First-principles data

transition-state theory on r2SCAN+rVV10 gives the reaction [C4H9S]* + ZrCl4 → Cl* + [C4H9S]ZrCl3* at a full inhibitor layer of butanethiol (bound by BuSH → C4H9S* + ½ H2; 6.1 per nm²), less one molecule per cell, on bare W(110) (1.48 nm² cell, gas at 10 Pa) (remark: not checked against measurements; from a constrained structure, not a true saddle; the reference layer relaxed to a lower form; the top may be a constrained point on the way into the layer; with estimated vibrations) a common logarithm of the net per-site reaction rate in s⁻¹ at 150 °C, competition from other reactions ignored of -6.3, a common logarithm of the net per-site reaction rate in s⁻¹ at 250 °C, competition from other reactions ignored of -5.2 and a common logarithm of the net per-site reaction rate in s⁻¹ at 350 °C, competition from other reactions ignored of -4.4.
transition-state theory on r2SCAN+rVV10 predicts that the reaction O-H* + InMe3 → O-InMe2* + CH4 (InMe3 = trimethylindium) at a full inhibitor layer of (dimethylamino)trimethylsilane (bound by SiMe3(NMe2) + H* → SiC3H9* + C2H7N; 2.5 per nm²) on amorphous HfO2 surface bearing 6.7 OH groups per nm² (lateral cell area 1.19 nm², under 10 Pa of gas) (remark: not checked against measurements; one patch of a glass that a learned potential made; with estimated vibrations) has a common logarithm of the net per-site reaction rate in s⁻¹ at 150 °C, competition from other reactions ignored of -0.8, a common logarithm of the net per-site reaction rate in s⁻¹ at 250 °C, competition from other reactions ignored of -1.4 and a common logarithm of the net per-site reaction rate in s⁻¹ at 350 °C, competition from other reactions ignored of -1.7.
transition-state theory on rev-vdW-DF2//r2SCAN+rVV10 predicts that the reaction O-H* + Ru(tmm)(CO)3 → O-Ru(CO)3(tmm·H)* (Ru(tmm)(CO)3 = tricarbonyl(trimethylenemethane)ruthenium) at a full inhibitor layer of (dimethylamino)trimethylsilane (bound by SiMe3(NMe2) + H* → SiC3H9* + C2H7N; 2.5 per nm²) on α-cristobalite SiO2(101) with 4.9 single silanols per nm² (1.63 nm² cell, gas at 10 Pa) (remark: not checked against measurements; from a constrained structure, not a true saddle; the product can fall back, so it assumes a further step that takes 1 s; with estimated vibrations) has a common logarithm of the net per-site reaction rate in s⁻¹ at 150 °C, competition from other reactions ignored of -29.4, a common logarithm of the net per-site reaction rate in s⁻¹ at 250 °C, competition from other reactions ignored of -26.5 and a common logarithm of the net per-site reaction rate in s⁻¹ at 350 °C, competition from other reactions ignored of -24.5.